Calculated properties

- Ba3Pd2Ag7 in #166: DFT-r2SCAN 5p-projected electron count per Ba site in the occupied bands 6.0, Ba 5p-band center vs. EF (occupied states) -14.13 eV, 4d-projected electron count per Pd site in the occupied bands 9.6, Pd 4d-band center vs. EF (occupied states) -2.18 eV, 4d-projected electron count per Ag site in the occupied bands 9.9, Ag 4d-band center vs. EF (occupied states) -4.91 eV